Calculated properties

With LAK on r²SCAN geometries, we obtain for the O atom (of those within 4 Å) whose 1s level changes most at an O vacancy (charge 0) in amorphous multicomponent oxide with In, Ga and Zn cations in a mole ratio of 1:1:2 (remark: such values missed their lab check; a learned potential made the glass; some sites may ionize in a larger cell; some sites aren't minima in HSE06; some sites include a lasting rearrangement of the glass) a size of the quadrupole coupling C_Q of ¹⁷O (mean over the 3 sites where it's bonded to 1 In, 1 Ga and 1 Zn) of 4.69 MHz and a size of the quadrupole coupling C_Q of ¹⁷O (mean over the 7 sites where it's bonded to 1 In, 1 Ga and 2 Zn) of 2.71 MHz.

With DFT-r2SCAN, we obtain for an O atom (of a hydroxyl; neighbours Zn at 2.02 Å (which has 4 O), In at 2.15 Å (6 O), In at 2.26 Å (6 O); H at 1.003 Å; 1.0 Å from the defect) at interstitial H (charge +1; as a hydroxyl; nearest metals Zn at 2.2 Å, Zn at 2.5 Å, In at 2.6 Å, In at 2.6 Å and In at 2.8 Å) in amorphous In-Zn oxide (In:Zn = 1:2) (remark: such values missed their lab check; a learned potential made the glass) a quadrupole coupling C_Q of ¹⁷O of -4.20 MHz and a field-gradient asymmetry η of 0.40.

Calculations on Cu_La in hexagonal La2O3 (charge -1, spin 1/2, about Cs symmetry, nucleus: La with 7 O at 2.33 to 2.95 Å, 4.01 Å from the atom with the most spin) with DFT-HSE06 (remark: hardly checked against measurements for such a metal; the isotropic part lacks core polarization) yield a principal ¹³⁹La hyperfine value (smallest in size) of 3.58 MHz, a principal ¹³⁹La hyperfine value (middle in size) of 3.77 MHz and a principal ¹³⁹La hyperfine value (largest in size) of 9.02 MHz.

With rev-vdW-DF2, we obtain for CH2CH2OH(ads) on Cl-precovered Mo(110) with an Cl areal density of 8.9 × 10^14 cm⁻² (lateral cell area: 1.12 nm²) (remark: the layer rearranges into a higher form than its reference, and a lower one may exist) a net Bader charge on the adsorbate of -0.37 e, a work function change on adsorption of -0.08 eV and a highest harmonic wavenumber of the adsorbate of 3106 cm-1.

With PBEsol ΔSCF on r²SCAN+rVV10 geometries, we obtain for a Co atom (bonded to 7 C, and to Ga of the surface) of intact adsorbed CoCp(CO)2 on pristine GaAs (110) facet (coverage = 0.74/nm2) (remark: not checked against measurements; less sure, as electrons probably drifted into a level that the hole pulls down; less sure for a transition metal in a compound) a core-level Co 2p3/2 binding-energy shift (relative to Co bonded to 7 C in gaseous CoCp(CO)2) of -0.60 eV.

Calculations on an adjacent Nb-on-Mo and O-on-Se substitution pair in suspended monolayer 2H-MoSe2 with r²SCAN+rVV10 + SOC (remark: such values missed their lab check) yield a transition level above valence band (+1/0) of -0.33 eV, a transition level below conduction band (+1/0) of 1.79 eV, a transition level relative to the vacuum level (+1/0) of -5.81 eV, a transition level above valence band (0/-1) of 0.44 eV, a transition level below conduction band (0/-1) of 1.03 eV and a transition level relative to the vacuum level (0/-1) of -5.04 eV.

With optB88-vdW//rev-vdW-DF2, we obtain for the reaction N2H4* → 2 NH2* on Ru(0001) precovered with 1.3 chd per nm² (1.59 nm² cell, chd: 1,3-cyclohexadiene) (remark: the same calculation in rev-vdW-DF2 missed its lab check on clean surfaces' barriers; the search may have missed a lower arrangement of the layer) an activation barrier from the adsorbed reactant of 0.21 eV and a reverse activation barrier from the separately adsorbed products of 2.03 eV.

With PBEsol ΔSCF on HSE06 geometries, we obtain for a Si atom (bonded to 4 Si at 2.31 to 2.35 Å; 2.8 Å from the defect's centre; 5.1 Å into the Si from the interface) at interstitial H (charge +1; 5.4 Å into the Si from the interface) in a stack of Si4O5N2 on (001) silicon (remark: atoms' shifts narrowly missed their lab check; one small model of the interface; the frozen core made Si's shifts 12% too large in test molecules) a core-level Si 2p binding-energy shift (relative to the same atom without the defect) of 0.35 eV, an initial-state part of the Si 2p shift (relative to the same atom without the defect) of 0.36 eV and a final-state (screening) part of the Si 2p shift (relative to the same atom without the defect) of -0.01 eV.

Calculations on rutile TiO2 with 1 C for Ti in 16 formula units (stress-free, space group Cm, the ideal rutile cell's axes a ≤ b) with DFT (LDA) (remark: the same calculation in r2SCAN+rVV10 missed its lab check; the cell is polar, so this may be a frozen ferroelectric's response; undoped rutile TiO2 comes out much too soft) yield a soft-mode frequency along a of 81 cm-1, a soft-mode frequency along b of 86 cm-1, a soft-mode frequency along c of 80 cm-1, a soft-mode share of the ionic permittivity along a of 0.40, a soft-mode share of the ionic permittivity along b of 0.24 and a soft-mode share of the ionic permittivity along c of 0.39.

Calculations on gaseous Si(iPr)Cl3 (name: trichloro(isopropyl)silane) with binary-encounter-Bethe (BEB) theory on Hartree-Fock orbitals with an ωB97M-V threshold (remark: this method missed its lab check) yield a peak total electron-impact ionization cross section of 19.1 Å².

Calculations on a C atom (bonded to 3 H and C; 2.1 Å above the adsorbate-free surface's top heavy atom) of intact adsorbed iPrOH on surface-hydroxylated anatase TiO2(001) (4.7 OH_t/nm²) (coverage = 0.78/nm2) with HSE06 ΔSCF on r²SCAN+rVV10 geometries (remark: not checked against measurements; the real surface's full reconstruction is left out) yield a core-level C 1s binding-energy shift (relative to C bonded to 3 H and C in gaseous iPrOH, 1.52 Å from its heavy neighbour) of -0.01 eV.

With RPBE, we obtain for N on S's site next to Ti on Mo's site in 2H-MoS2 in P63/mmc (2H polytype, at the measured lattice, charge -1, Cs symmetry, local vibrational mode: the 2nd highest of 5, mainly a stretch of Ti-N) a harmonic wavenumber of 559 cm-1.

Calculations on the CHNC* → CH* + CN* step on the ScSi(010) slab with Sc and Si in its terminating layer (bulk axis order c < a < b) with optB88-vdW//rev-vdW-DF2 (remark: not checked against measurements) yield a reaction energy (each species adsorbed separately) of -1.13 eV.

Calculations on Ga adatom on a free-standing 1H-MoTe2 monolayer with a V_Te2 column vacancy (top and bottom Te of the same column missing) with RPBE on r²SCAN+rVV10 geometries (remark: not checked against measurements; leaving the opening costs more; at its deepest site the atom has taken the place of one Mo, which it pushed off) yield a barrier to pass through the sheet from its deepest site of 0.71 eV.

Calculations on an O atom (bonded to 4 Zn; 2.86 Å from the defect) at interstitial H (charge -1; as H on metal; nearest metals Zn at 1.6 Å, In at 2.6 Å, Zn at 2.7 Å, Ga at 3.1 Å and Zn at 3.1 Å) in amorphous multicomponent oxide with In, Ga and Zn cations in a mole ratio of 5:1:6 with DFT-r2SCAN (remark: not checked against measurements; a learned potential made the glass; usually not the lowest form at this charge; includes a lasting rearrangement of the glass; without the cell's charged background, about 0.2 eV higher per unit of positive charge; with the core hole its sign may differ) yield an initial-state O 1s binding-energy shift (relative to its element's mean in the defect-free film) of 0.08 eV and an initial-state O 1s binding-energy shift (relative to the same atom without the defect) of 0.13 eV.

Calculations on an interstitial Bi atom in amorphous hydrogenated silicon nitride, a-SiN:H, containing 20 at.% H (total charge +3, E_F halfway between the band edges, sample mean over cells with the metal at each cell's lowest-energy site) with HSE06 on r²SCAN geometries (remark: not checked against measurements; the glass is a bond-switching model; the guest binds to a flaw of the glass in some cells) yield a solution energy (against a free Bi atom) of 2.91 eV.

With DFT (LDA), we obtain for vacancy-compensated Zn-doped Pca2₁ ZrO2, Zn on 3.12% of cation sites and vacancies on 1.56% of O sites (biaxially strained (0%) (001) film, single Zr31ZnO63 SQS, coherent polarization reversal by exchange of the polar and nonpolar spacer layers) (remark: not checked against measurements) a switching barrier of 37.0 meV per formula unit, an energy of the reversed state relative to the start, with the dopants left in place of 20.1 meV per formula unit and a spontaneous polarization (half the charge switched along c) of 51.8 μC/cm².

With DFT-r2SCAN, we obtain for BP in F-43m (in shear on (111) along [1-10], other stresses relaxed) a strain energy (at 1.4% shear strain) of 1.1 meV/atom, a strain energy (at 3.5% shear strain) of 7.1 meV/atom, a strain energy (at 7% shear strain) of 28.1 meV/atom, a strain energy (at 10.5% shear strain) of 62.6 meV/atom, a strain energy (at 14% shear strain) of 109.5 meV/atom and a strain energy (at 17.5% shear strain) of 166.6 meV/atom.

With PBEsol (partly with r²SCAN force constants) + T-matrix and Boltzmann transport, we obtain for Ga_C in 3C-SiC in F-43m (q = +1, 2 unpaired spins, without phonon-carrier scattering) (remark: the same calculation in r2SCAN missed its lab check on dopants that give free carriers; the defect's scattering is probably a little low; leaves out scattering by the defect's spin or reorientation; may not be converged in the phonon mesh; rough, as its electronic state depends on the k-points; sensitive to a small gap between the defect's levels) a lattice thermal conductivity at 300 K (1e17 defects/cm³) of 477 W/(m K), a lattice thermal conductivity at 300 K (1e18 defects/cm³) of 439 W/(m K), a lattice thermal conductivity at 300 K (1e19 defects/cm³) of 319 W/(m K) and a lattice thermal conductivity at 300 K (1e20 defects/cm³) of 154 W/(m K).

Calculations on the aqueous conversion of [Y(C2H4NO2)2(H2O)4]⁺ (dodecahedral, singlet, ligand bound by 2 amine N and 2 carboxyl O) to [Y(C2H4NO2)2(H2O)5]⁺ (capped square antiprismatic, singlet, ligand bound by 2 amine N and 2 carboxyl O) (balanced by liquid water; ligand, in any protonation state: glycinate) with r²SCAN-D4/SMD//B3LYP-D4 with no outer waters (remark: not checked against measurements) yield a standard Gibbs energy change at 25 °C of 18.1 kJ/mol.

Calculations on interstitial H near the interface of Al2O3 on cation-terminated In0.5Ga0.5As(001) (0.4 Å into the amorphous Al2O3 from interface 1, the upper cation-terminated (001) face of In0.5Ga0.5As against Al2O3, bonded to 1 O at charge +1, bonded to 1 In at charge -1) with DFT-r2SCAN (remark: one site in one model; one charge is only metastable; the H stays a proton, with its electrons on the stack's own atoms; a charge may be bound only by the small cell; the same calculation in HSE06 missed its lab check) yield a transition level above valence band of In0.5Ga0.5As (+1/0) of 1.15 eV.

Calculations on the product complex of the gas-phase ligand exchange Rh(acac)(cod) + SiH2I2 → Rh(cod)I + SiH2IOC(CH3)(CHC(CH3)(O)) (singlet; acac: acetylacetonate, cod: 1,5-cyclooctadiene) with ωB97M-V//ωB97X-D3(BJ) (remark: not checked against measurements) yield an enthalpy at 298 K relative to the separated reactants of -98.3 kJ/mol.

With RPBE on r²SCAN geometries, we obtain for B_Ta substitutional defect in amorphous Ta4N5 (unweighted average over sites) (remark: not checked against measurements; a learned potential made the glass; some hops differ from the host atom's; only 1 site gave a value; sites were chosen for an easy hop of the host's atom) a binding energy to a neighbouring Ta vacancy (positive if they attract) of 0.16 eV and an activation energy of the vacancy hop relative to Ta's own (barrier difference less binding) of -0.28 eV.

Calculations on an isolated slab with 6 metal-atom layers built from bulk ferroelectric Pca21 Hf0.5Zr0.5O2 in the (001) orientation (polarization along c, alternating Hf and Zr planes, biaxially strained by +1.5%, passivated with 1 OH⁻ (positive face) and 1 H⁺ (negative face) per 27 Å² cell) with one-shot HSE06 on r²SCAN+rVV10 orbitals and geometries (remark: not checked against measurements; rough, as the bare film leaves this phase) yield an energy change from the bare film (per pair of charges put on the faces, taking up H2O, negative if favorable) of -0.544 eV.

With LDA + Kubo-Greenwood on PBEsol geometries, we obtain for a random distribution of Co on the Al sublattice of CoAl in Pm-3m (defect site fraction 2.8/100 overall, 6% on Al sites, FM initial guess, static ions, mean over x, y and z, σ = σ_↑ + σ_↓) (remark: the extrapolation to zero broadening is over 20% unsure; spin mixing could raise it) a residual resistivity of 76.1 μΩ cm and a residual resistivity per defect concentration of 27 μΩ cm per % of sites.

With optB88-vdW//rev-vdW-DF2, we obtain for CH3* on Al-terminated D0₂₃ (tI16) ZrAl3(110) (remark: the same calculation in rev-vdW-DF2 missed its lab check) an adsorption energy (negative if bound) of -2.19 eV and a formation energy (against CH4(g) and H2(g)) of 0.22 eV.

With RPBE on r²SCAN geometries, we obtain for Mg on Al's site in NbAl3 in I4/mmm (the lowest of the inequivalent sites, rich limits set by the pure elements or spontaneous vacancies, ignoring other compounds) (remark: not checked against measurements) a solution energy (Nb-rich, Mg from bulk Mg) of 0.27 eV and a solution energy (Al-rich, Mg from bulk Mg) of 0.83 eV.

With rev-vdW-DF2 with HSE06 band edges, we obtain for Te_P in ordered InAs0.25P0.75 in P-43m (ordered compound, μ_i set to the pure elements) (remark: not checked against measurements) a formation energy with Fermi level in mid gap of 0.00 eV and a most stable charge with Fermi level in mid gap of 1 e.

With DFT-HSE06, we obtain for the N_i–Sc_Al center in wurtzite AlN in P6_3mc (charge 0, spin 1/2, about Cs symmetry, nucleus: N with 1 N at 1.34 Å, 2 Al at 1.81 to 2.03 Å and 1 Sc at 2.08 Å, part of the defect and with the most spin, mean of 2 alike) a principal ¹⁴N hyperfine value (smallest in size) of -4.45 MHz, a principal ¹⁴N hyperfine value (middle in size) of -5.79 MHz, a principal ¹⁴N hyperfine value (largest in size) of 61.0 MHz and a core-polarization part of the isotropic ¹⁴N hyperfine coupling of -21.6 MHz.

With r²SCAN+rVV10//rev-vdW-DF2, we obtain for Rh(PF3) adsorbed on Al/Rh-terminated RhAl(110) precovered with 7.9 P per nm² (1.01 nm² cell) (remark: the same calculation in rev-vdW-DF2 missed its lab check on clean surfaces; the surface itself rearranges; the layer rearranges into a lower form than its reference; the search may have missed a lower arrangement of the layer) a formation energy (against Rh(s), HF(g), PH3(g) and H2(g)) of -2.80 eV and a change in adsorption energy from the clean surface (positive if weaker) of -0.34 eV.

Calculations on Si on Zr's site next to Si on Zr's site in monoclinic ZrO2 in P21/c (charge -1, spin 1/2, about C1 symmetry, nucleus: Zr with 7 O at 2.03 to 2.31 Å, 5.79 Å from the atom with the most spin) with DFT-HSE06 (remark: not checked against measurements; this charge is never the stable one) yield a quadrupole coupling eQVzz/h of ⁹¹Zr of -26.8 MHz and a field-gradient asymmetry η of 0.59.

With DFT-r2SCAN, we obtain for the Mo_In–Al_In center in bixbyite In2O3 in Ia-3 (charge +3, C1 symmetry, local vibrational mode: the 2nd highest of 3 found about its light atoms, mostly of atoms other than the defect's Al, in a phonon gap) (remark: its lab check passed, but had no case like this; the structure may be metastable in r2SCAN; further local modes may be missing) a harmonic wavenumber of 280 cm-1.